Computed values

YBiSe3 (space group R3m), temperature: 300 by HSE06+D3 → lattice thermal conductivity along the c axis at 300 K (BTE, HSE06) 1.68 W/(m·K)